Simulation summary

Within HSE06 hybrid DFT, tetragonal Cl4PdRb2 (space group P4/mmm, No. 123) is found to have a computed bandgap of 3.24 eV.
monoclinic C8H8Br2CoN2S2 (space group C2/c, No. 15) was studied in HSE06 hybrid DFT, where its computed bandgap equals 2.95 eV.
triclinic C10H14Br2Ru (space group P-1, No. 2) was studied in HSE06 hybrid DFT, where its computed bandgap equals 3.45 eV.
tetragonal AsGe2V5 (space group I4/mcm, No. 140) was studied in r2SCAN meta-GGA, where its computed bandgap equals 0.00 eV.
rhombohedral CaMnO2 (space group R-3m, No. 166) was studied in HSE06 hybrid DFT, where its computed bandgap equals 3.97 eV.
Within HSE06 hybrid DFT, Tl2Ag2PdO6 (space group C2/m) is found to have a computed bandgap of 1.36 eV.
Zr3Co2Al5 (space group P4/mbm) was studied in r2SCAN meta-GGA, where its computed bandgap equals 0.00 eV.
Within HSE06 hybrid DFT, monoclinic Ac3AuO6 (space group P2/m, No. 10) is found to have a computed bandgap of 3.32 eV.
Within r2SCAN meta-GGA, orthorhombic CuS2ScSrTe (space group Cmcm, No. 63) is found to have a computed bandgap of 0.51 eV.
Within r2SCAN meta-GGA, Y5ZnSe4 (space group I4/m) is found to have a computed bandgap of 0.00 eV.
Within r2SCAN meta-GGA, rhombohedral CoNPt (space group R-3m, No. 166) is found to have a computed bandgap of 0.00 eV.
tetragonal Cl4Cs2I2Mo (space group I4/mmm, No. 139) was studied in HSE06 hybrid DFT, where its computed bandgap equals 1.33 eV.
tetragonal Ba2NbO6V (space group I4/mmm, No. 139) was studied in HSE06 hybrid DFT, where its computed bandgap equals 1.73 eV.
orthorhombic B10RhY2 (space group Pbam, No. 55) was studied in r2SCAN meta-GGA, where its computed bandgap equals 0.00 eV.
monoclinic CuMnS4 (space group P21/c, No. 14) was studied in HSE06 hybrid DFT, where its computed bandgap equals 0.00 eV.
orthorhombic Gd2N4U (space group Pbam, No. 55) was studied in HSE06 hybrid DFT, where its computed bandgap equals 2.37 eV.